{"compound": "tetragonal ScBa₂O₄", "space_group": "I4/mmm, no. 139", "method": "r²SCAN", "remark": "metallic, and in good metals electrons carry most of the heat", "electronic contribution to the thermal conductivity (WF law, PBEsol, 300 K) [W/(m·K)]": 2.4, "Pugh's ratio B/G": 2.13, "longitudinal sound velocity v_L [km s⁻¹]": 5.34, "transverse acoustic velocity [km s⁻¹]": 2.87, "Debye velocity [km s⁻¹]": 3.20, "characteristic Debye temperature Θ [K]": 374, "κ_min [W/(m·K)]": 0.95}